DFT results

| crystal | symmetry | system | functional | remark | result |
|---|---|---|---|---|---|
| tetragonal Ir3Pt4Cu | P4/mmm, tetragonal | on the lattice of Co3Pt4Cu | HSE03 | - | calculated band gap 0.00 eV |
| orthorhombic MgScNO | Pbcm, orthorhombic | at 1.5 GPa | DFT-PBEsol | - | volume 12.1 Å³ per atom |
| AlGaIn6N6As2 | Cm | - | DFT-PBEsol | - | formation energy -0.09 eV per atom |
| tetragonal NiRu6Al | P4/mmm, tetragonal | - | DFT-HSE06 | - | density of states within about 0.2 eV of the Fermi level 0.860 states/eV per atom |
| HfVCo2B6 | C2/m | - | MACE-MPA-0 (machine-learned potential) | - | bulk modulus 291 GPa |
| hexagonal Ta4Al23 | P63/mmc, hexagonal | - | DFT-r2SCAN | - | lowest optical phonon at the zone centre (negative if imaginary) 55.96 cm⁻¹ |
| MgSc3Rh3Zn2 | Amm2 | - | DFT-r2SCAN | - | density of states within about 0.2 eV of the Fermi level 0.584 states/eV per atom |
| hexagonal Fe6AlGe2 | P-62m, hexagonal | - | DFT-PBEsol | - | elastic constant C13 138.9 GPa; elastic constant C33 210.7 GPa; elastic constant C44 32.99 GPa; largest spin moment on one atom 2.169 μB; Poisson's ratio (Hill average) 0.385; longitudinal speed of sound in a polycrystal 5.366 km/s |
| monoclinic Nb3VS10 | Pm, monoclinic | - | DFT-r2SCAN | - | electron effective mass 1.32 electron masses |
| PtAg2CuIn2 | P3m1 | - | SOGGA | - | density of states within about 0.2 eV of the Fermi level 0.251 states/eV per atom |
| tetragonal Al4RuCo4Ni | P4/mmm, tetragonal | - | DFT (LDA) | doubtful | magnetic moment 0.21 μB per atom |
| triclinic Al4Si2SeS | P1, triclinic | - | PBE0 | doubtful: it includes the strain energy of another functional's geometry | energy relative to the I-4 order 41.75 meV/atom |